DFT results

| Crystal | System | Theory | Remark | C_Q (e²qQ/h) of ¹⁷O [MHz] | η_Q |
|---|---|---|---|---|---|
| a-InGaZnO4 (cooling rate 270 K/ps) | O atom (bonded to 1 Ga and 3 Zn at 1.92 to 2.06 Å), defect-free, quenched sample 1 | DFT-r2SCAN | such values missed their lab check; a learned potential made the glass | -3.18 | 0.74 |